First-principles data

RbMn2Cl5 in Cmcm
functional: r²SCAN+U+rVV10
√⟨u²⟩ per Cartesian component for Rb at 298 K: 0.152 angstrom
√⟨u²⟩ per Cartesian component for Mn at 298 K: 0.125 angstrom
√⟨u²⟩ per Cartesian component for Cl at 298 K: 0.136 angstrom

Bi2 I1 O4 Tb1 in No. 123
functional: DFT (r2SCAN)
√⟨u²⟩ per Cartesian component for Tb at 298 K: 0.077 angstrom
√⟨u²⟩ per Cartesian component for Bi at 298 K: 0.076 angstrom
√⟨u²⟩ per Cartesian component for O at 298 K: 0.085 angstrom
√⟨u²⟩ per Cartesian component for I at 298 K: 0.116 angstrom

double perovskite NiMnIn2O6
functional: r²SCAN+U
√⟨u²⟩ per Cartesian component for Ni at 298 K: 0.062 angstrom
√⟨u²⟩ per Cartesian component for Mn at 298 K: 0.055 angstrom
√⟨u²⟩ per Cartesian component for In at 298 K: 0.069 angstrom
√⟨u²⟩ per Cartesian component for O at 298 K: 0.078 angstrom

Ba1 Ga2 Te4 in No. 125
functional: r²SCAN+rVV10
√⟨u²⟩ per Cartesian component for Ba at 298 K: 0.132 angstrom
√⟨u²⟩ per Cartesian component for Ga at 298 K: 0.120 angstrom
√⟨u²⟩ per Cartesian component for Te at 298 K: 0.120 angstrom

SrMn2F6 in C2/m
functional: r²SCAN+U
√⟨u²⟩ per Cartesian component for Sr at 298 K: 0.128 angstrom
√⟨u²⟩ per Cartesian component for Mn at 298 K: 0.106 angstrom
√⟨u²⟩ per Cartesian component for F at 298 K: 0.152 angstrom

Ce(HCO2)3 in No. 160
functional: r²SCAN+U
√⟨u²⟩ per Cartesian component for Ce at 298 K: 0.077 angstrom
√⟨u²⟩ per Cartesian component for H at 298 K: 0.216 angstrom
√⟨u²⟩ per Cartesian component for C at 298 K: 0.113 angstrom
√⟨u²⟩ per Cartesian component for O at 298 K: 0.121 angstrom

cubic Laves phase HfCr2
functional: DFT (r2SCAN)
√⟨u²⟩ per Cartesian component for Hf at 298 K: 0.066 angstrom
√⟨u²⟩ per Cartesian component for Cr at 298 K: 0.068 angstrom

hexagonal Pd2Ge
functional: DFT (r2SCAN)
√⟨u²⟩ per Cartesian component for Pd at 298 K: 0.098 angstrom
√⟨u²⟩ per Cartesian component for Ge at 298 K: 0.092 angstrom

Al1 Ga3 O6 in No. 148
functional: DFT (r2SCAN)
√⟨u²⟩ per Cartesian component for Ga at 298 K: 0.058 angstrom
√⟨u²⟩ per Cartesian component for Al at 298 K: 0.059 angstrom
√⟨u²⟩ per Cartesian component for O at 298 K: 0.063 angstrom

Bi1 Fe1 Ni2 O6 in No. 146
functional: r²SCAN+U
√⟨u²⟩ per Cartesian component for Bi at 298 K: 0.057 angstrom
√⟨u²⟩ per Cartesian component for Ni at 298 K: 0.065 angstrom
√⟨u²⟩ per Cartesian component for Fe at 298 K: 0.066 angstrom
√⟨u²⟩ per Cartesian component for O at 298 K: 0.073 angstrom

ScInF6 in R-3
functional: DFT (r2SCAN)
√⟨u²⟩ per Cartesian component for Sc at 298 K: 0.088 angstrom
√⟨u²⟩ per Cartesian component for In at 298 K: 0.087 angstrom
√⟨u²⟩ per Cartesian component for F at 298 K: 0.132 angstrom

Ba1 F6 Ge2 in No. 15
functional: DFT (r2SCAN)
√⟨u²⟩ per Cartesian component for Ba at 298 K: 0.119 angstrom
√⟨u²⟩ per Cartesian component for Ge at 298 K: 0.146 angstrom
√⟨u²⟩ per Cartesian component for F at 298 K: 0.169 angstrom

Sr3Al2Ge2 in Immm
functional: DFT (r2SCAN)
√⟨u²⟩ per Cartesian component for Sr at 298 K: 0.102 angstrom
√⟨u²⟩ per Cartesian component for Al at 298 K: 0.100 angstrom
√⟨u²⟩ per Cartesian component for Ge at 298 K: 0.099 angstrom

O12 Pr3 Sb5 in No. 217
functional: DFT (r2SCAN)
√⟨u²⟩ per Cartesian component for Pr at 298 K: 0.081 angstrom
√⟨u²⟩ per Cartesian component for Sb at 298 K: 0.083 angstrom
√⟨u²⟩ per Cartesian component for O at 298 K: 0.097 angstrom

Ba1 Ca1 Mg1 P2 in No. 36
functional: r²SCAN+rVV10
√⟨u²⟩ per Cartesian component for Ba at 298 K: 0.107 angstrom
√⟨u²⟩ per Cartesian component for Ca at 298 K: 0.098 angstrom
√⟨u²⟩ per Cartesian component for Mg at 298 K: 0.097 angstrom
√⟨u²⟩ per Cartesian component for P at 298 K: 0.093 angstrom

Al3 Cr1 O6 in No. 7
functional: r²SCAN+U
√⟨u²⟩ per Cartesian component for Al at 298 K: 0.055 angstrom
√⟨u²⟩ per Cartesian component for Cr at 298 K: 0.048 angstrom
√⟨u²⟩ per Cartesian component for O at 298 K: 0.058 angstrom

RbO2H2F in P-421m
functional: DFT (r2SCAN)
√⟨u²⟩ per Cartesian component for Rb at 298 K: 0.162 angstrom
√⟨u²⟩ per Cartesian component for O at 298 K: 0.188 angstrom
√⟨u²⟩ per Cartesian component for H at 298 K: 0.195 angstrom
√⟨u²⟩ per Cartesian component for F at 298 K: 0.180 angstrom

matlockite-type SrClF in P4/nmm
functional: DFT (r2SCAN)
√⟨u²⟩ per Cartesian component for Sr at 298 K: 0.092 angstrom
√⟨u²⟩ per Cartesian component for Cl at 298 K: 0.111 angstrom
√⟨u²⟩ per Cartesian component for F at 298 K: 0.102 angstrom

B1 F4 Ga1 in No. 62
functional: DFT (r2SCAN)
√⟨u²⟩ per Cartesian component for Ga at 298 K: 0.223 angstrom
√⟨u²⟩ per Cartesian component for B at 298 K: 0.177 angstrom
√⟨u²⟩ per Cartesian component for F at 298 K: 0.233 angstrom

vacancy-ordered double perovskite Cs2TeI6
functional: r²SCAN+rVV10
√⟨u²⟩ per Cartesian component for Cs at 298 K: 0.215 angstrom
√⟨u²⟩ per Cartesian component for Te at 298 K: 0.150 angstrom
√⟨u²⟩ per Cartesian component for I at 298 K: 0.203 angstrom

B4 Ca1 O7 in No. 31
functional: DFT (r2SCAN)
√⟨u²⟩ per Cartesian component for Ca at 298 K: 0.094 angstrom
√⟨u²⟩ per Cartesian component for B at 298 K: 0.058 angstrom
√⟨u²⟩ per Cartesian component for O at 298 K: 0.063 angstrom

α-PbO2-type ZnF2
functional: DFT (r2SCAN)
√⟨u²⟩ per Cartesian component for Zn at 298 K: 0.086 angstrom
√⟨u²⟩ per Cartesian component for F at 298 K: 0.103 angstrom

zircon-type ScPO4 in No. 141
functional: DFT (r2SCAN)
√⟨u²⟩ per Cartesian component for Sc at 298 K: 0.062 angstrom
√⟨u²⟩ per Cartesian component for P at 298 K: 0.056 angstrom
√⟨u²⟩ per Cartesian component for O at 298 K: 0.077 angstrom

Ba7Pt(BO3)6 in R-3
functional: DFT (r2SCAN)
√⟨u²⟩ per Cartesian component for Ba at 298 K: 0.098 angstrom
√⟨u²⟩ per Cartesian component for Pt at 298 K: 0.068 angstrom
√⟨u²⟩ per Cartesian component for B at 298 K: 0.088 angstrom
√⟨u²⟩ per Cartesian component for O at 298 K: 0.104 angstrom

B2 Mg3 O6 in No. 58
functional: DFT (r2SCAN)
√⟨u²⟩ per Cartesian component for Mg at 298 K: 0.071 angstrom
√⟨u²⟩ per Cartesian component for B at 298 K: 0.066 angstrom
√⟨u²⟩ per Cartesian component for O at 298 K: 0.070 angstrom

Au1 Co1 O2 in No. 166
functional: r²SCAN+U
√⟨u²⟩ per Cartesian component for Co at 298 K: 0.052 angstrom
√⟨u²⟩ per Cartesian component for Au at 298 K: 0.064 angstrom
√⟨u²⟩ per Cartesian component for O at 298 K: 0.063 angstrom

Co1 F3 Rb1 in No. 221
functional: r²SCAN+U
√⟨u²⟩ per Cartesian component for Rb at 298 K: 0.101 angstrom
√⟨u²⟩ per Cartesian component for Co at 298 K: 0.073 angstrom
√⟨u²⟩ per Cartesian component for F at 298 K: 0.105 angstrom

Ca3BN3 in P4/mmm
functional: DFT (r2SCAN)
√⟨u²⟩ per Cartesian component for Ca at 298 K: 0.082 angstrom
√⟨u²⟩ per Cartesian component for B at 298 K: 0.085 angstrom
√⟨u²⟩ per Cartesian component for N at 298 K: 0.092 angstrom

Pd1 Se3 Si1 in No. 12
functional: r²SCAN+rVV10
√⟨u²⟩ per Cartesian component for Pd at 298 K: 0.112 angstrom
√⟨u²⟩ per Cartesian component for Si at 298 K: 0.115 angstrom
√⟨u²⟩ per Cartesian component for Se at 298 K: 0.119 angstrom

Cu1 O3 Y1 in No. 57
functional: DFT (r2SCAN)
√⟨u²⟩ per Cartesian component for Y at 298 K: 0.065 angstrom
√⟨u²⟩ per Cartesian component for Cu at 298 K: 0.064 angstrom
√⟨u²⟩ per Cartesian component for O at 298 K: 0.077 angstrom

Fe1 Se2 Tl1 in No. 12
functional: r²SCAN+rVV10
√⟨u²⟩ per Cartesian component for Tl at 298 K: 0.216 angstrom
√⟨u²⟩ per Cartesian component for Fe at 298 K: 0.132 angstrom
√⟨u²⟩ per Cartesian component for Se at 298 K: 0.152 angstrom

F3 Hg1 Na1 in No. 198
functional: DFT (r2SCAN)
√⟨u²⟩ per Cartesian component for Na at 298 K: 0.131 angstrom
√⟨u²⟩ per Cartesian component for Hg at 298 K: 0.122 angstrom
√⟨u²⟩ per Cartesian component for F at 298 K: 0.143 angstrom